LAK on r²SCAN geometries gives a Ga atom (bonded to 4 O; 3.12 Å from the defect) at interstitial H (charge -1; as H on metal; nearest metals Ga at 1.6 Å, Zn at 1.7 Å, Ga at 3.1 Å, Ga at 3.1 Å and Ga at 3.1 Å) in low-density amorphous InGaZnO₄ (5.53 g/cm³) (remark: such values missed their lab check; a learned potential made the glass; usually not the lowest form at this charge) a gallium-71 quadrupolar coupling C_Q of -19.2 MHz.
r²SCAN+rVV10 gives the etch step (*O)3SiCl + HF(g) → (*O)2SiClF + *OH (HF breaking the Si-O back bond) on α-cristobalite SiO₂ cut along the (101) plane and hydroxylated to 4.9 Q³ Si–OH groups per nm² (lateral cell size: 1.63 nm²) a Δμ_z per cell (surface with adsorbed products − initial surface, z pointing out of the surface) of 0.12 e Å.